First-principles data

Si(001)-2×1 with all other surface sites capped by H, band of the Si-Cl stretch of Cl bonded to Si (one mode per cell) at the reacting site after the step BCl3(g) → BCl2* + Cl* (at the two atoms of one dimer (bare Si and bare Si)), 2.4 nm² supercell by PBEsol (remark: not checked against measurements; the product may have lower forms) -> integrated IR absorption intensity per cell, polarised along the surface normal 17 km/mol
InGaZnO4 (amorphous, surface OH: 6.9 nm⁻²), band of the O-H stretch of hydrogen-bonded OH bonded to two Zn (one mode per cell) at the reacting site after the step O-HfCl3* + H2O → O-HfCl2(OH)* + HCl (earlier: HfCl4 binds at O-H and loses Cl as HCl), 1.2 nm² supercell by PBEsol (remark: not checked against measurements; one small patch, and a learned potential made the glass; other bonds also changed, which the equation doesn't show; the product may have lower forms) -> integrated IR absorption intensity per cell, polarised along the surface normal 38 km/mol